Calculated properties

formula  case  method  remark  adsorbate-induced vacuum level shift relative to the adsorbate-free surface [eV]
clean hexagonal 4H-SiC(11-20)  reacted H2S (split into SH (on Si) and H (on C)), surface coverage 0.93 nm⁻²  r2SCAN on r2SCAN+rVV10 geometries  other products may be lower  0.04
monoclinic HfO2(001) after fluorination, with 7.6 F atoms/nm² in bridge sites  intact adsorbed N2, surface coverage 0.95 nm⁻²  r2SCAN on r2SCAN+rVV10 geometries  one of several forms of this termination; the surface is metastable, as it has a lower form  -0.29
(2×1)-reconstructed Si(100) surface with one Si–OH and one Si–H per dimer, all Si–OH on the same side of the row  reacted Al(NMe2)3 (turned into C6H19AlN3 (with H from the slab, on O)), surface coverage 0.85 nm⁻²  r2SCAN on r2SCAN+rVV10 geometries  the surface is metastable, as it has a lower form; other products may be lower  -0.82
La2O3(0001) (hexagonal, hydroxylated, 10.0 OH/nm²)  adsorbed product of the step O-Hf(C5H5)(NMe2)2* + H2O → O-Hf(C5H5)(NMe2)(OH)* + HNMe2 (earlier: HfCp(NMe2)3 binds at O-H and loses NMe2 as HNMe2), surface coverage 0.83 nm⁻²  r2SCAN on r2SCAN+rVV10 geometries  one of several forms of this termination; the surface is metastable, as it has a lower form; the product may have lower forms  0.53